GaN (P63mc) with Bi on 2.78% of the N sites (1.2×10²¹ cm⁻³), periodic array of neutral dopants, at the undoped r2SCAN lattice, no spin-orbit coupling | LAK on r2SCAN geometries (remark: not checked against measurements) | doping-induced valence band edge shift (aligned at the host cores): -0.144 eV | unfolded spectral weight of the valence band maximum: 80 % | fraction of the valence band edge state on bismuth: 0.9 % | doping-induced conduction band edge shift (aligned at the host cores): 0.005 eV | fraction of spectral weight preserved at the conduction band edge: 92 % | Bi contribution to the conduction band minimum: 0.9 %
SiGe (F-43m) with V on 6.25% of the Ge sites (1.5×10²¹ cm⁻³), ordered alloy, periodic array of neutral dopants, at the undoped r2SCAN lattice, no spin-orbit coupling | r2SCAN meta-GGA (remark: not checked against measurements) | doping-induced valence band edge shift (aligned at the host cores): -0.165 eV | unfolded spectral weight of the valence band maximum: 75 % | fraction of the valence band edge state on vanadium: 20 % | valence band edge spin splitting (minority minus majority): 0.238 eV
R3m-phase InGaZnO<sub>4</sub> doped on the O site at Br/(Br + O) = 2.78 at.% (1.4×10²¹ Br atoms/cm³), layered crystal, Ga and Zn never sharing a layer, neutral dopant supercell, m site bonded to 1 Ga and 3 Zn, cell not relaxed after doping (undoped r2SCAN lattice), no spin-orbit | LAK on r2SCAN geometries (remark: not checked against measurements) | doping-induced valence band edge shift (aligned at the host cores): -0.173 eV | unfolded spectral weight of the valence band maximum: 83 % | fraction of the valence band edge state on bromine: 2.8 % | doping-induced conduction band edge shift (aligned at the host cores): 0.006 eV | fraction of spectral weight preserved at the conduction band edge: 97 % | Br contribution to the conduction band minimum: 0.8 %
2H-MoSe<sub>2</sub>:Sb (P63/mmc, 6.25% Se-site substitution, [Sb] = 2.0×10²¹ cm⁻³), neutral dopants periodically arranged in the layered bulk, cell fixed to the undoped r2SCAN+rVV10 one, spin-orbit interaction omitted | LAK on r2SCAN+rVV10 geometries (remark: not checked against measurements) | doping-induced valence band edge shift (aligned at the host cores): 0.154 eV | unfolded spectral weight of the valence band maximum: 93 % | fraction of the valence band edge state on antimony: 7.5 % | valence band edge spin splitting (minority minus majority): 0.046 eV | doping-induced conduction band edge shift (aligned at the host cores): 0.038 eV | fraction of spectral weight preserved at the conduction band edge: 95 %
ZnTe (F-43m) with As on 3.12% of the Te sites (5.6×10²⁰ cm⁻³), periodic array of neutral dopants, at the undoped r2SCAN+rVV10 lattice, no spin-orbit coupling | TASK on r2SCAN geometries (remark: not checked against measurements) | doping-induced valence band edge shift (aligned at the host cores): 0.068 eV | unfolded spectral weight of the valence band maximum: 97 % | fraction of the valence band edge state on arsenic: 4.2 % | doping-induced conduction band edge shift (aligned at the host cores): -0.002 eV | fraction of spectral weight preserved at the conduction band edge: 99 % | As contribution to the conduction band minimum: 1.8 %
Fd-3m diamond containing 1.4×10²¹ cm⁻³ of substitutional Ge (0.781% of all C sites), periodic charge-neutral doping, pristine r2SCAN lattice constants, SOC not included | r2SCAN meta-GGA (remark: not checked against measurements) | doping-induced valence band edge shift (aligned at the host cores): 0.126 eV | unfolded spectral weight of the valence band maximum: 91 % | fraction of the valence band edge state on germanium: 4.1 % | doping-induced conduction band edge shift (aligned at the host cores): -0.007 eV | fraction of spectral weight preserved at the conduction band edge: 98 % | Ge contribution to the conduction band minimum: 2.2 %
GaAs (F-43m) with Mn on 3.12% of the Ga sites (6.9×10²⁰ cm⁻³), periodic array of neutral dopants, at the undoped r2SCAN lattice, site symmetry -43m, no spin-orbit coupling | LAK on r2SCAN geometries (remark: not checked against measurements) | doping-induced valence band edge shift (aligned at the host cores): 0.095 eV | unfolded spectral weight of the valence band maximum: 78 % | fraction of the valence band edge state on manganese: 8.4 % | valence band edge spin splitting (minority minus majority): -0.328 eV | doping-induced conduction band edge shift (aligned at the host cores): 0.056 eV | fraction of spectral weight preserved at the conduction band edge: 91 %